MgTaIrZn in F-43m, (110) surface, 13.3 Å film | HISS | theoretical band gap: 0.00 eV
MnRe5Cd2Ge4 in Cmmm | DFT-r2SCAN (remark: not the ground state) | bulk modulus: 166 GPa
AlB2-type chromium diboride, (11-20) surface, t_film = 5.9 Å | DFT (LDA) | density of states within about 0.2 eV of the Fermi level: 0.435 states/eV per atom | spin polarisation near the Fermi level: -5.59 % | largest spin moment on one atom: 0.651 μB
RbCrSe₂ in R3m, V_Se⁰ center (site 2 of 2), 28-atom simulation cell | PBEsol+DMFT | largest lasting moment of a d shell in the paramagnet: 3.792 μB | largest instantaneous moment of a d shell: 3.927 μB
V₂ZnN in P6₃/mmc, (10-10) surface, t_film = 12.4 Å | AM05 (remark: doubtful: it includes the strain energy of another functional's geometry) | surface energy: 2.91 J/m²
CdZn6S7 in R3m, P substituting for S (site 4 of 7), 1 in 21 | DFT-HSE06 (remark: doubtful: it includes the strain energy of another functional's geometry) | substitution energy: 3.03 eV
Pt₂Ge in I4/mmm, Al_Ge center, 1 in every 8 substituted | DFT-HSE06 | substitution energy: -1.26 eV
MnSn₂O₂Cl₂ in C2/m | rVV10 (remark: not the ground state) | formation energy: -1.41 eV per atom
Hf₅VRu₄ in P4/mmm | N12 (remark: not the ground state; doubtful: it includes the strain energy of another functional's geometry) | formation energy: -0.61 eV per atom
Mg9Si5 in P63/m, In substituting for Si (site 3 of 3), 1 in 10 | SevenNet-l3i5 (machine-learned potential) | substitution energy: 0.17 eV
ScBi₂S₄Cl in C2/m, (010) surface, t_film = 9.8 Å | vdW-DF-cx | ionization energy: 5.57 eV
magnesium tetraboride in Pnma, Be_B center (5-fold site), 1 in every 32 substituted | PET-OMAD-S (machine-learned potential) | substitution energy: 1.29 eV